First-principles data

With DFT-HSE06, we obtain for chalcopyrite CdP<sub>2</sub>Sn in I-42d a magnetic moment of 0.0 μB/atom. Calculations on cubic O<sub>3</sub>SrTi in Pm-3m with r2SCANh yield a magnetic moment of 0.0 μB/atom. With DFT-r2SCAN, we obtain for the tantalum silicide Ta<sub>6</sub>Si<sub>5</sub> in Ibam a magnetic moment of 0.0 μB/atom. Calculations on NiTa2O6 in P321 with r2SCAN+U (remark: the magnetic order is undecided) yield a magnetic moment of 0.1 μB/atom. Calculations on the palladium platinum selenide PdPtSe<sub>2</sub> in Pmmm with vdW-DF-cx yield a magnetic moment of 0.0 μB/atom. Calculations on the Na-Ba-Cd compound Na<sub>2</sub>BaCd<sub>4</sub> in I4/mmm with DFT-r2SCAN yield a magnetic moment of 0.0 μB/atom. With r2SCAN+rVV10, we obtain for CaAl2Sb2 in R-3m a magnetic moment of 0.0 μB/atom. Calculations on the Co-Ga compound Co<sub>2</sub>Ga<sub>3</sub> in P-3m1 with DFT-r2SCAN (remark: the magnetic order is undecided) yield a magnetic moment of 0.3 μB/atom. Calculations on the yttrium iridium oxide Y<sub>2</sub>IrO<sub>6</sub> in P2<sub>1</sub>/c with DFT-r2SCAN yield a magnetic moment of 0.0 μB/atom. Calculations on P<sub>4</sub>Se<sub>3</sub>TeW<sub>2</sub> in Pm with r2SCAN+rVV10 yield a magnetic moment of 0.0 μB/atom. Calculations on the iron aluminum nitride FeAl<sub>3</sub>N<sub>4</sub> in P6<sub>3</sub>mc with DFT-PBEsol yield a magnetic moment of 0.0 μB/atom. Calculations on the Cu-Hg-Zn compound Cu<sub>2</sub>HgZn<sub>2</sub> in I4/mmm with r2SCAN+rVV10 yield a magnetic moment of 0.0 μB/atom.